In experiments on Ga0.5In0.5Sb (alloy, F-43m), the band gap is 0.43 eV. Calculations on InGaSb2 (Pmc2_1, no. 26) with HSE06 hybrid DFT yield a theoretical electronic band gap of 0.4 eV.
Calculations on Zr2Mn3Ge (R-3m, no. 166) with r2SCAN meta-GGA yield an average vacancy-set energy of 2.25 eV.
With HSE06 hybrid DFT, we obtain for GdAsO4 (P4/nbm) a theoretical electronic band gap of 5.5 eV.
Calculations on the (0001) facet of Ti6Sn2O (P-3m1, no. 164) with r2SCAN meta-GGA yield a surface energy σ of 1.4 J/m2.
With HSE06 hybrid DFT, we obtain for InP3N6 (I-42d, no. 122) a theoretical electronic band gap of 4.5 eV.
Calculations on Li2MgBr4 (I4/mmm, no. 139) with r2SCAN+rVV10 yield a theoretical min. direct gap of 4.77 eV.
Experimentally, MgSe (phase not stated) has a density of 4.21 g/cm³ and a cohesive energy of 662 kJ/mol (heats of formation). With r2SCAN meta-GGA, we obtain for wurtzite MgSe (P63mc) a density of 3.26 g/cm3, an energy relative to the most stable decomposition products of -728 meV atom⁻¹ and an E_coh of 3.59 eV/atom.
Calculations on the (100) facet of (C3AsN3F8)3(C3AsN3IF7) (P1, no. 1) with r2SCAN+rVV10 yield a surface energy σ of 0.1 J/m2.